Computed values

* tetragonal Co2TmB2C [I4/mmm], (112) surface, B-terminated, with TmCo2C beneath: DFT-r2SCAN outward shift δz of outer B atoms with respect to mid-slab -0.19 Å
* monoclinic SnGe2I6 [C2/m]: r2SCAN+rVV10 Ge–I nearest-neighbor distance 2.97 Å, Sn–I nearest-neighbor distance 3.15 Å
* orthorhombic Ti3Ba4O10 [Fmm2], substitutional iron on the titanium site, site 8c at 0 0.14 0.49: r2SCAN with HSE06 band edges (remark: further charges may be stable) emission FWHM at 300 K for electron capture in charge state 0 0.73 eV
* cubic ReYbSr2O6 [Fm-3m], (110) surface, terminated by 2 O, with Sr2YbReO2 beneath: DFT-r2SCAN scalar surface stress ½ Tr f (positive if tensile) 0.7 N/m
* α-quartz SiO2 [P3221], Mg on Si's site next to N on O's site: DFT-r2SCAN (remark: Mg_Si–N_O can rearrange into a lower defect; the host may rearrange around Mg_Si(0)) binding energy of the complex (Mg_Si^{0} + N_O^{+} -> (Mg_Si-N_O)^{+}, energy released on pairing) 3.39 eV, binding energy of the complex (Mg_Si^{0} + N_O^{0} -> (Mg_Si-N_O)^{0}, energy released on pairing) 2.37 eV
* monoclinic Al3LaO6 [C2/c], (110) surface, O-terminated, with LaAlO2 beneath, from the bulk band edges: DFT-HSE06 E_vac − E_CBM 3.4 eV
* Ba2Mn2OSe2F2 [I4/mmm], (103) surface, ending in half a plane of MnO over Se: DFT-r2SCAN sphere-integrated magnetic moment of the topmost manganese atoms 3.98 μB
* BiIn3S4 [Cc], Sn on Bi's site, in the growth that favours it most: r2SCAN+rVV10 with HSE06 band edges formation energy at the VBM for charge state +3 -1.65 eV, formation energy at the VBM for charge state +2 -1.00 eV, formation energy at the VBM for charge state +1 -0.68 eV, formation energy at the VBM for charge state -1 1.43 eV
* monoclinic Fe2O3H3Cl [C2/m], (11-1) surface, Cl-terminated, with OH beneath, from the bulk band edges: DFT-HSE06 E_vac − E_CBM 2.1 eV
* cubic Mn6Mg4RbO15 [Im-3m], (310) surface, terminated by MnO2 (out of Mn2O2), with O beneath: DFT-r2SCAN work function φ 4.1 eV
* rhombohedral ordered Hf0.75Zr0.25S2 [R-3m], substitutional niobium on the hafnium site: r2SCAN+rVV10 with HSE06 band edges E(+/0) - E_VBM 1.07 eV, E_CBM - E(+/0) 0.63 eV
* Nb2AlC MAX phase [P63/mmc], dilute Co solute: DFT-r2SCAN (remark: it replaces Al) solution energy E_sol at solute saturation 1.92 eV, misfit volume ΔV 1.6 Å³ per solute atom, magnetic moment m of the solute 2.0 μB
* monoclinic SrP2 [P2_1/c], substitutional nitrogen on the phosphorus site, site 4e at 0.29 0.63 0.93, in the growth that favours it most: r2SCAN with HSE06 band edges formation energy at the VBM for charge state +1 1.46 eV, formation energy at the VBM for charge state 0 1.56 eV, formation energy at the VBM for charge state -1 3.29 eV, formation energy at the VBM for charge state -2 4.40 eV
* trigonal Te, substitutional selenium, in the growth that favours it most: r2SCAN+rVV10 with HSE06 band edges formation energy at the VBM for charge state 0 0.04 eV, formation energy at the VBM for charge state -1 1.02 eV
* hexagonal ZnO [P6_3mc], (10-10) surface, terminated by half a plane of ZnO, with ZnO beneath, from the bulk band edges: DFT-r2SCAN IP 5.9 eV; vs expt.: ZnO (zincite, P63mc): ionisation energy 7.8 eV (film, nanostructure, nanocrystalline coating, surface not cleaned in vacuum, XPS valence band edge)
* monoclinic MnMgSi2O6 [C2/c], (001) surface, O-terminated, with O and SiO beneath, from the bulk band edges: DFT-HSE06 IP 6.4 eV